Task: estimate the GGA-PBEsol result for the neutral point defect V_Rh (4-fold site) in cubic Yb4Rh7Ge6 in Im-3m (supercell size: 34 atoms).
Answer: mean outward shift of the defect site's first shell of neighbours 0.028 Å and largest shift of a host atom 0.085 Å

Task: estimate the r2SCAN+rVV10 result for the point defect Mn_Bi in monoclinic Au6Sn2Bi in C2/c (substitution level 1/4).
Answer: substitution energy -0.5 eV

Q: What does r²SCAN give for orthorhombic TaV2Pt in Ama2?
A: The energy of formation is -0.4 eV per atom.

Task: estimate the r²SCAN result for orthorhombic ZnCPN in Fdd2.
Answer: volume 18 Å³ per atom

Q: What does LDA give for Co5Se8 in F-43m (remark: doubtful: it includes the strain energy of another functional's geometry)?
A: The energy of formation is -0.4 eV per atom.

Q: What does r²SCAN give for the neutral point defect V_Ta (site 1 of 3) in monoclinic Ti5Ta3C4 in Cm (supercell size: 24 atoms)?
A: The density of states within about 0.4 eV of the Fermi level is 0.548 states/eV per atom.

Task: estimate the GGA-PBEsol result for monoclinic Ti4AlSb(110) in C2/m (film 6.8 angstroms in thickness).
Answer: calculated band gap 0.0 eV

Task: estimate the DD-r2SCANH result for the neutral point defect Ar_i in monoclinic SrZnB2O5 in C2 (supercell size: 27 atoms).
Answer: calculated widest gap near the Fermi level 7.300 eV and calculated gap between filled and empty levels 7.300 eV

Q: What does GGA-PBEsol give for tetragonal TaAuAg in P4/nmm?
A: The density of states within about 0.2 eV of the Fermi level is 0.361 states/eV per atom.

Task: estimate the N12 result for monoclinic V2CuNi in C2/m.
Answer: density of states within about 0.4 eV of the Fermi level 1.119 states/eV per atom

Task: estimate the r2SCAN+D3(BJ)-ATM result for the neutral point defect Pd_Pt in monoclinic BaPt4Pd8 in C2/m (supercell size: 26 atoms).
Answer: density of states within about 0.4 eV of the Fermi level 1.138 states/eV per atom

Q: What does PBEsol+SOC give for MnFeCu2Te4 in P-42m (remark: not the ground state)?
A: The net moment is 0.6 μB per atom.

Q: What does HSE give for the (11-20) surface of SrBeAsH in P3m1 (9.9 Å film)?
A: The ionization potential is 4.4 eV.

Q: What does r2SCAN+rVV10 give for the point defect Mn_Ni in monoclinic FeNiSe4 in C2/m (substitution level 1/6)?
A: The substitution energy is -0.9 eV.

Q: What does GGA-PBEsol give for tetragonal FePt4Ni4(100) in I4/mmm (film 7.8 angstroms in thickness)?
A: The work function is 5.0 eV.

Task: estimate the HISS result for Tl substituting for In in chalcopyrite CuInS2 in I-42d (25% Tl).
Answer: calculated widest gap near the Fermi level 1.509 eV and calculated gap between filled and empty levels 1.509 eV
Experiment gives undoped CuInS2 (chalcopyrite, I-42d) a band gap of 1.5 eV.

Task: estimate the r²SCAN result for the (10-10) surface of MnNiSe2 in P-3m1 (9.4 Å film).
Answer: work function 5.4 eV

Task: estimate the r²SCAN result for Nb6TaMo in Cmcm.
Answer: density 9.814 g/cm³, mean distance to the nearest neighbour 2.832 Å, lattice constant a 6.578 Å, lattice constant b 13.10 Å, lattice constant c 6.551 Å and mean distance from Mo to its 8 nearest neighbours 2.826 Å

Q: What does r²SCAN give for the neutral point defect Mg_As (6-fold site) in hexagonal MgRu6As4 in P-6m2 (33-atom cell, μi = μi(pure element))?
A: The defect formation energy is 2.8 eV.

Q: What does PET-MAD-S 1.6 (machine-learned potential) give for orthorhombic V2Ru2Ga(010) in Cmcm (film 10.6 angstroms in thickness)?
A: The surface energy is 3.0 J/m².

Q: What does evGW@r2SCAN give for monoclinic Cd5B3O9Cl in Cm?
A: The calculated widest gap near the Fermi level is 4.130 eV and the calculated gap between filled and empty levels is 4.130 eV.

Task: estimate the PET-OMAD-S (machine-learned potential) result for the (001) surface of Mg3MoN3 in Cmcm (8.9 Å film).
Answer: surface energy 0.9 J/m²

Task: estimate the GGA-PBEsol result for Na substituting for Sb in SnSb2Te4 in R-3m (1 in 8) (remark: doubtful: it includes the strain energy of another functional's geometry).
Answer: substitution energy -0.7 eV

Q: What does r2SCAN+SOC give for tetragonal CuHfP2 in P4/nmm?
A: The volume is 15 Å³ per atom.